Simulation summary

* GaAlAs2 (P3m1), neutral Ga vacancy (site 1 of 3), 48-atom cell: DFT (LDA) (remark: doubtful) net spin magnetization integrated over the cell 1.047 μ_B
* Cd5 S3 Se3 Zn1 (P3m1, trigonal), neutral Cd vacancy (V$_\text{Cd}$) (site 2 of 5), 36-atom cell: DFT (LDA) (remark: doubtful) net spin magnetization integrated over the cell 0.157 μ_B, largest atomic spin magnetic moment 0.026 μ_B
* 4H-silicon carbide (P6$_{3}$mc, hexagonal), substitutional Ni impurity at the Si site (Ni$_\text{Si}$) (site 2 of 2), 1 in 16: DFT-HSE06 (remark: doubtful) net spin magnetization integrated over the cell 2 μ_B, largest atomic spin magnetic moment 1.338 μ_B
* B1 cadmium sulphide, substitutional vanadium impurity at the Cd site, 6.25% V: DFT-r2SCAN (remark: doubtful: the moment doesn't fit the electron count, so bands are partly filled on this k-mesh) net spin magnetization integrated over the cell 2.852 μ_B, largest atomic spin magnetic moment 2.546 μ_B
* Al1 Co1 Mn2 (F$\bar{4}$3m, cubic), substitutional Mg impurity at the Al site (Mg$_\text{Al}$), 1 in 8: BEEF-vdW (remark: doubtful: the moment doesn't fit the electron count, so bands are partly filled on this k-mesh) net spin magnetization integrated over the cell 59.15 μ_B, largest atomic spin magnetic moment 3.292 μ_B
* C2 N2 Pb1 S2 (C2/c, monoclinic), neutral N vacancy (V$_\text{N}$), 28-atom cell: revTPSS net spin magnetization integrated over the cell 1 μ_B, largest atomic spin magnetic moment 0.184 μ_B
* lithium bromide (LiBr) (P4$_{2}$/mnm, tetragonal), substitutional S impurity at the Br site (S$_\text{Br}$), 1 in 16: PBEsol+D3(BJ) net spin magnetization integrated over the cell 1 μ_B, largest atomic spin magnetic moment 0.829 μ_B
* Al2 As2 In1 Sb1 (Pm, monoclinic), substitutional Ti impurity at the In site (Ti$_\text{In}$) (next to 3 As and 1 Sb), 1 in 4: DFT-r2SCAN net spin magnetization integrated over the cell 1 μ_B, largest atomic spin magnetic moment 0.876 μ_B